Calculated properties

When the dissociation of adsorbed NO into adsorbed N and O on Ru(10$\bar{1}$1) is calculated with rev-vdW-DF2 (remark: this method missed its lab check), the E$_a$ from the adsorbed reactant is 0.14 eV.